Calculated properties

[DFT (PBEsol)] YNb2Ge2 in I4/mmm, tetragonal, using the YV2Ge2 cell parameters (remark: without LO-TO splitting): top zone-centre optical mode = 358 cm⁻¹
[DFT (PBEsol)] AgGaSiSe4 in I-4 (remark: without LO-TO splitting): top zone-centre optical mode = 409 cm⁻¹
[DFT (PBEsol)] CsY2TlSe4 in P-6m2, +1% uniaxial strain along [0001], other dimensions held (remark: without LO-TO splitting): top zone-centre optical mode = 224 cm⁻¹
[DFT (PBEsol)] Au6Pd in P4/mmm (remark: without LO-TO splitting): top zone-centre optical mode = 175 cm⁻¹
[DFT (PBEsol)] Tl2PdCl3Br in Amm2, +0.8% uniaxial strain along [001] (remark: without LO-TO splitting): top zone-centre optical mode = 328 cm⁻¹
[DFT (PBEsol)] TaNbIn in I4mm, tetragonal (remark: without LO-TO splitting): top zone-centre optical mode = 200 cm⁻¹
[DFT (PBEsol)] BaOsO3 in Pm-3m, cubic, external pressure of 12 GPa (remark: without LO-TO splitting): top zone-centre optical mode = 693 cm⁻¹
[DFT (PBEsol)] ordered Sc2In0.5Al0.5 in P-6m2, hexagonal (remark: without LO-TO splitting): top zone-centre optical mode = 285 cm⁻¹
[DFT (PBEsol)] Zr2Ir3Cd2 in R-3m, +1.2% uniaxial strain along [1-100] (remark: without LO-TO splitting): top zone-centre optical mode = 202 cm⁻¹
[DFT (PBEsol)] Ca3Te2Se in Immm, orthorhombic (remark: without LO-TO splitting): top zone-centre optical mode = 197 cm⁻¹
[PET-OMat-S (machine-learned potential)] VTiCN in P2/m, monoclinic (remark: without LO-TO splitting): top zone-centre optical mode = 695 cm⁻¹
[DFT (r2SCAN)] Cd2Zr3O8 in C2/m, -2.4% uniaxial strain along [001] (remark: without LO-TO splitting): top zone-centre optical mode = 659 cm⁻¹